First-principles data

GeBi2Sb2Te7 [P-3m1, no. 164], -2.25% strain applied along the [11-20] axis / HSE06@PBE / computed Eg: 0.43 eV
CaZrSeO6 [P312, no. 149] / M06 / computed Eg: 4.73 eV
BaAu2Si [P63/mmc, no. 194] / HISS / computed Eg: 0.00 eV
Zr6GaN [R-3, no. 148], at the lattice parameters of Ti6GaN / DFT-HSE06 / computed Eg: 0.00 eV
ScCoTiSi2 [C2/m, no. 12], +3% biaxial (100) strain at constant perpendicular cell length / DFT-r2SCAN / computed Eg: 0.00 eV
LiCdBN2 [I-4m2], on the lattice of LiMgBN2 / AM05+U / computed Eg: 1.77 eV
Sb4S3 [R-3m, no. 166], +2% biaxial (0001) strain at constant perpendicular cell length / HSEsol / computed Eg: 0.00 eV
Al2CF2 [R-3m, no. 166] / evGW0@r2SCAN / computed Eg: 3.17 eV
Sr2RuS4 [I4/mmm, no. 139] / HSE12 / computed Eg: 0.00 eV
ordered Cd0.125Zn0.875O [P3m1, no. 156] / DFT-HSE06 / computed Eg: 1.74 eV
GeS2 [I-42d], -1% biaxial strain in the (100) plane / PBEsol+D3(BJ) / computed Eg: 1.92 eV; vs lab value: unstrained GeS2 (amorphous, glass): optical gap = 3.2 eV (approximate)
K3Ag2AuAs2 [C2/m, no. 12] / GLLB-SC / computed Eg: 2.28 eV